First-principles data

Calculations on a C atom (in C2H5Zn; bonded to 3 H and C) of reacted ZnEt2 (split into C2H5Zn (on C and Si) and C2H5 (on Si)) on clean (11-20) surface of the 4H polytype of SiC (adsorbate coverage of 0.93 per nm²) with PBEsol ΔSCF on r2SCAN+rVV10 geometries (remark: its lab check passed, but had no case like this; other products may be lower) yield a core-level C 1s binding energy (from the vacuum level of the adsorbate-free surface, calibrated to one measured line) of 290.19 eV and a core-level C 1s binding-energy shift (relative to the substrate's own line) of 2.09 eV.

Calculations on nitrogen in an interstitial position in ditantalum carbide (Ta2C) (P-3m1) (lowest-energy site, N coordinated by 6 Ta and 2 C) with r2SCAN meta-GGA yield a Bader charge of N of -1.75 e and a Bader volume of N of 9.2 Å³.

With ωB97M-V with measured sublimation enthalpies and rev-vdW-DF2's formation energy of the solid, we obtain for the reaction 1/2 [ScBr3]2(g) + 15/2 SiH2I2(g) → ScSi(s) + 5 SiHI3(g) + 3/2 SiBr2(g) + 5 H2(g) (remark: this method missed its lab check) a reaction enthalpy at 298 K of 3.10 eV.

Calculations on an ordered monolayer of the carboxylic acid C19H38O2 (R-COOH → RCOO* + H*, R = octadecyl, H* on a surface anion) on pristine RuO2(110) (Γ = 2.55 molecules nm⁻², 1/cell) with r2SCAN+rVV10 on rev-vdW-DF2 geometries (remark: this kind of calculation missed its lab check; r2SCAN+rVV10's magnetism here may be an artefact; such changes were mostly too negative; without spin, though the layer may be magnetic) yield a change in work function on coating of -0.92 eV.

Calculations on an O atom (bonded to 2 In, 1 Ga and 1 Zn; 3.30 Å from the defect) at an O vacancy holding two H (charge +2; as one H on metal and a hydroxyl; the missing O was bonded to 1 In and 2 Ga; nearest metals Ga at 1.9 Å, Ga at 2.2 Å, In at 2.8 Å, In at 3.4 Å and In at 3.5 Å) in amorphous In-Ga-Zn oxide (In:Ga:Zn = 3:1:1) with r2SCAN meta-GGA (remark: not checked against measurements; a learned potential made the glass; without the cell's charged background, about 0.2 eV higher per unit of positive charge; with the core hole its sign may differ) yield an initial-state O 1s binding-energy shift (relative to its element's mean in the defect-free film) of 0.26 eV and an initial-state O 1s binding-energy shift (relative to the same atom without the defect) of 0.21 eV.

Calculations on MoCl5* + Si* → MoCl4* + SiCl* on tetragonal MoSi2(110) with mixed Mo/Si termination with RPBE//rev-vdW-DF2 yield an activation barrier from the separately adsorbed reactants of 0.63 eV.

Calculations on a surface Hf atom (bonded to 6 O, and to N of the adsorbate; 3.2 Å below the adsorbate-free surface's top heavy atom) beside intact adsorbed MeNH2 on amorphous HfO2 bearing 6.7 OH groups per square nanometer (adsorbate coverage of 0.84 per nm²) with PBEsol ΔSCF on r2SCAN+rVV10 geometries (remark: its lab check passed, but had no case like this; one small patch, and a learned potential made the glass; its calibration, in a metal, may not carry over; less sure for a transition metal in a compound) yield a core-level Hf 4f7/2 binding energy (from the vacuum level of the adsorbate-free surface, calibrated to one measured line) of 20.38 eV.

Calculations on the mean spectrum of 8 random O atoms in Ga-Zn-O in the amorphous phase (Ga:Zn at. ratio 1:1) (defect-free, melt-quenched sample 2, broadened by 1 eV, energy scale aligned to the experimental peak of ZnO) with LAK with a full core hole on r2SCAN geometries (remark: not checked against measurements; a learned potential made the glass) yield a peak cross-section of the O K-edge absorption (1st of 2 peaks) of 0.96 Mb and a peak cross-section of the O K-edge absorption (2nd of 2 peaks) of 0.86 Mb.

With r2SCAN meta-GGA, we obtain for an O atom (bonded to 3 Ga at 1.79 to 1.93 Å) in In-Ga-O in the amorphous phase (In:Ga at. ratio 1:2) (quenched sample no. 4, free of defects) (remark: such values missed their lab check; a learned potential made the glass; the sign means little, as η is near 1) a quadrupole coupling C_Q of ¹⁷O of 4.57 MHz and a field-gradient asymmetry η of 0.93.

Calculations on a free-standing (100) film of 6 cation layers cut from cubic (fluorite, Fm-3m) CeO2 (at +2% biaxial strain, bare) with r2SCAN+rVV10 (remark: not checked against measurements) yield a spacing between cation layers 1 and 2 (counted from the surface, mean of both faces) of 2.714 Å, a spacing between cation layers 2 and 3 (counted from the surface, mean of both faces) of 2.696 Å and a spacing between cation layers 3 and 4 (counted from the surface, mean of both faces) of 2.691 Å.

With RPBE at r2SCAN's lattice, we obtain for the nitrogen-silicon pair (N_O–Si_Hf) in hafnium zirconate (HfZrO4) (Pc) (orthorhombic (polar), (001) planes occupied alternately by Hf and Zr, defect charge +3, O site with CN = 3, C1 local symmetry) a mean distance from N to 2 O neighbours (for the defect's N) of 1.470 Å and a mean distance from Si to 2 O neighbours (for the defect's Si) of 1.722 Å.

Calculations on one Mo adatom on the Pt(111) surface biaxially compressed by 1.5% with transition-state theory on PBEsol with r2SCAN+rVV10's prefactor (remark: not checked against measurements) yield a rate per path of hopping in the easiest direction (25 °C) of 1.3e+08 s⁻¹, a rate per path of hopping in the easiest direction (100 °C) of 1.2e+09 s⁻¹, a rate per path of hopping in the easiest direction (250 °C) of 1.6e+10 s⁻¹ and a rate per path of hopping in the easiest direction (400 °C) of 6.4e+10 s⁻¹.

Calculations on the phosphorus-vacancy pair (P_In–Va_In) in zinc-blende indium monophosphide (F-43m) (charge 0, spin 1/2, about Cs symmetry, nucleus: P with 3 In at 2.51 to 2.53 Å, 3.92 Å from the atom with the most spin, mean of 2 alike) with HSE06 hybrid DFT (remark: a lower, rearranged state exists) yield a net spin on the atom (in its Voronoi cell) of 0.022 electrons, a net s spin on the atom (in its PAW sphere) of 0.004 electrons and a net p spin on the atom (in its PAW sphere) of 0.010 electrons.

Calculations on cleavage of Si3H8* into SiH3SiH2SiH2* + H* on a TaSi2(10-12) slab terminated by Si and pre-covered by 3.9 N(CH3)2 per nm² (supercell area of 1.53 nm²) with harmonic transition-state theory on optB88-vdW//rev-vdW-DF2 (remark: the same calculation in rev-vdW-DF2 missed its lab check on clean surfaces' barriers; an adsorbed state may be short-lived; it may split as it lands; the surface itself rearranges; the layer rearranges into a higher form than its reference, and a lower one may exist) yield a log10 of the forward rate constant in s⁻¹ (200 °C) of 1.7, a log10 of the forward rate constant in s⁻¹ (300 °C) of 3.1 and a log10 of the forward rate constant in s⁻¹ (400 °C) of 4.0.

Calculations on an O vacancy with added F near the interface of amorphous Al2O3 on amorphous SiO2 (1.7 Å into the amorphous SiO2 from interface 1) with r2SCAN meta-GGA (remark: one site in one model; includes a wider rearrangement of the stack; not checked against measurements) yield a binding energy (positive if bound) relative to interstitial F 4.7 Å into the amorphous SiO2 (Fermi level at the CBM of amorphous Al2O3) of 0.33 eV.

With r2SCAN meta-GGA, we obtain for an O atom (bonded to 1 In and 3 Ga; 3.53 Å from the defect) at an O vacancy (charge +2; the missing O was bonded to 1 In, 1 Ga and 1 Zn; nearest metals Ga at 2.4 Å, Zn at 2.6 Å, In at 2.6 Å, Ga at 2.8 Å and Ga at 2.9 Å) in amorphous In-Ga-Zn oxide (In:Ga:Zn = 1:4:1) (remark: such values missed their lab check; a learned potential made the glass) a quadrupole coupling C_Q of ¹⁷O of -1.46 MHz and a field-gradient asymmetry η of 0.77.

With r2SCAN on r2SCAN+rVV10 geometries, we obtain for the reaction Si-O + CH3OH → Si-OCH3 + H-O of one molecule with one Si-O bond in glassy La2Si2O7 (at one 1.62 Å bond of the attacked SiO4 unit, selected for low transition-state energy, the leaving O bound to 1 Si and 2 La at 85° and 125° from the bond) (remark: the same calculation in r2SCAN+rVV10 missed its lab check on reaction energies; a learned potential made the glass; other bonds change too; the search is unsure in glasses with a metal) a reaction energy (from the free gas and the empty glass, negative if favourable) of -0.17 eV.

Calculations on Y solute at the Σ9(221)[1-10] STGB in fcc Cu (replacing the most tightly squeezed copper atom, one solute atom for every 0.77 nm²) with r2SCAN meta-GGA (remark: this method missed its lab check) yield a segregation energy from a substitutional site in bulk Cu (negative if bound) of -0.46 eV.

With r2SCAN-D4//ωB97X-D3(BJ), we obtain for the gas-phase dissociative ionization e⁻ + V(NtBu)F3 → VF3 + NtBu⁺ (rearranged) + 2 e⁻ (remark: not checked against measurements; the double hybrid and the other functionals disagree) a thermochemical threshold energy at 0 K of 10.10 eV.

Calculations on the reaction Ni(tmeda)Cl2* → Ni(tmeda)Cl* + Cl* on Ni/Si-terminated NiSi(010) (axes b < a < c) (tmeda: tetramethylethylenediamine) with optB88-vdW//rev-vdW-DF2 (remark: the same calculation in rev-vdW-DF2 missed its lab check; the barrier may be too low, as DFT didn't follow the whole path; it probably has a faster way to split) yield an activation barrier from the adsorbed reactant of 0.15 eV and an energy of the transition state relative to the gas-phase reactant of -2.90 eV.

With HSE06 on r2SCAN geometries, we obtain for an O atom (bonded to 3 In; 3.17 Å from the defect) at an O vacancy holding one H (charge +1; as H on metal; the missing O was bonded to 3 In and 1 Ga; nearest metals In at 2.1 Å, In at 2.3 Å, In at 2.3 Å, Ga at 2.4 Å and Ga at 3.7 Å) in amorphous phase of In-Ga-Zn-O with 3:2:1 cation stoichiometry (remark: such values missed their lab check; a learned potential made the glass) a quadrupole coupling C_Q of ¹⁷O of 4.85 MHz.

With r2SCAN+rVV10, we obtain for W(110), with half a layer of O in threefold hollows (2×1), after adsorbing 10.6 F per nm² (1.13 nm² cell) (remark: a rebuilt layer, which a real surface needn't reach) a mean Bader charge before the modification (lifted surface W bonded to 5 F of the added atoms) of 0.38 e, a mean Bader charge after the modification (lifted surface W bonded to 5 F of the added atoms) of 3.41 e, a mean length of the intact back bonds to O before the modification (lifted surface W bonded to 5 F of the added atoms) of 2.038 Å and a mean length of the intact back bonds to O after the modification (lifted surface W bonded to 5 F of the added atoms) of 1.914 Å.

Calculations on a V_O defect in the vicinity of the interface between Al2O3 and the In-terminated (001) surface of InP (3.3 Å into the amorphous Al2O3 from interface 2, the lower cation-terminated (001) face of InP against Al2O3, at a site bonded to 3 Al) with HISS (remark: one site in one model; a metastable level in HSE06; the same calculation in HSE06 missed its lab check) yield a transition level above valence band of InP (+1/0) of 1.26 eV.

With detailed balance with unit sticking on rev-vdW-DF2, we obtain for CH3CHO adsorbed on Al/Cu-terminated η2-CuAl(001) (axes b < c < a) (remark: this method missed its lab check on binding energies) a log10 of the desorption rate constant in s⁻¹ (200 °C) of -2.4, a log10 of the desorption rate constant in s⁻¹ (300 °C) of 1.1 and a log10 of the desorption rate constant in s⁻¹ (400 °C) of 3.5.

With DD-RSH-CAM, we obtain for carbon in an interstitial position in zirconium(IV) oxide (ZrO2) (P42/nmc) (remark: a lower state may be missing; a further charge may be stable; this method missed its lab check) a lowest stable charge of -2 e.

With r2SCAN+rVV10, we obtain for the reaction Si-O + H2S → Si-SH + H-O of one molecule with one Si-O bond in glassy HfSiO4 (at one 1.61 Å bond picked for a low transition state and for a low product, with the attacked Si bonded to 4 O, and the leaving O to 1 Si and 1 Hf at an angle of 137° to the bond, with the molecule beside it, before it reacts) (remark: a learned potential made the glass; other bonds change too) a Bader charge of the attacked Si of 3.24 e, a Bader charge of the leaving O of -1.48 e, a Bader charge of the molecule's S of -0.06 e and a Bader charge of the transferred H of 0.05 e.

Calculations on the first intermediate in the aqueous cleavage of the Si-Sb bond of SiF3-SbH2 (a cluster model of antimony-doped silicon) by HF2⁻ (3 further explicit waters, etchant at 1 mol/L, associative path; at this point: adduct) with ωB97M-V/SMD//B3LYP-D4 yield a Si-Sb Wiberg bond order (bond to the leaving group) of 0.91, an intrinsic atomic orbital charge on the central Si of 1.67 e and an intrinsic atomic orbital charge on the leaving Sb of 0.09 e.

With HSE06 ΔSCF on r2SCAN+rVV10 geometries, we obtain for an O atom (in C4H10AlO; bonded to C and Al) of reacted AlMe2(OiPr) (split into C4H10AlClO (with Cl from the slab, with no bond to the surface) and CH3 (on Ge)) on Si0.5Ge0.5(100)-(2×1) slab whose dimer atoms each carry one Cl (adsorbate coverage of 0.82 per nm²) (remark: its lab check passed, but had no case like this; one random arrangement of the alloy; other products may be lower) a core-level O 1s binding energy (from the vacuum level of the adsorbate-free surface, calibrated to one measured line) of 536.29 eV.

With r2SCAN with HSE06 band edges, we obtain for silver in an interstitial position in Aurivillius-phase strontium bismuth tantalum oxide (Cmc21) (remark: a further charge may be stable; a lower state may be missing) a highest stable charge of 3 e and a lowest stable charge of 0.00 e.

Calculations on cleavage on the (0001) plane of elemental silicon (Si) (P63/mmc) (lonsdaleite-type (2H) structure, cleaved between planes 2.37 Å apart) with r2SCAN meta-GGA (remark: on a k-mesh that may miss the band edges) yield a calculated band gap (at a rigid opening of 1.4 Å) of 0.00 eV, a calculated band gap (at a rigid opening of 1.9 Å) of 0.28 eV, a calculated band gap (at a rigid opening of 2.6 Å) of 0.31 eV and a calculated band gap (at a rigid opening of 3.6 Å) of 0.33 eV.

With r2SCAN+rVV10, we obtain for a C atom (bonded to 3 H and C; one of 2 alike) of intact adsorbed acetylacetone (enol) on clean Cu2O(111) surface (adsorbate coverage of 0.81 per nm²) (remark: another termination may be more stable; the surface is metastable, as it has a lower form; includes a rearrangement of the slab) a shortest bond length C-H of 1.09 Å, a longest bond length C-H of 1.10 Å, a bond length C-C of 1.49 Å and a height above the adsorbate-free surface's top heavy atom of 2.3 Å.

With HSE06 on r2SCAN geometries, we obtain for an In atom (bonded to 5 O; to 4 O without the defect; 2.65 Å from the defect) at interstitial H (charge +1; as a hydroxyl; nearest metals Zn at 2.4 Å, In at 2.7 Å, In at 2.8 Å, In at 3.0 Å and In at 3.5 Å) in In-Zn-O in the amorphous phase (In:Zn at. ratio 5:1) (remark: such values missed their lab check, which had only other elements; a learned potential made the glass) a quadrupole coupling C_Q of ¹¹⁵In of -229 MHz.